DFT results

fluorinated m-HfO2(-111) at a coverage of 18.3 F atoms nm⁻², surface Hf atom (bonded to 4 F and 4 O; 2.2 Å below the adsorbate-free surface's top heavy atom) beside intact adsorbed CF3COOH, coverage 0.76 per nm² by HSE06 ΔSCF on r²SCAN+rVV10 geometries (remark: its lab check passed, but had no case like this; the surface is metastable, as it has a lower form; its calibration, in a metal, may not carry over; a bond of the surface opens; less sure for a transition metal in a compound) -> Hf 4f7/2 binding energy (referenced to the vacuum level of the adsorbate-free surface, calibrated to one measured line) 24.89 eV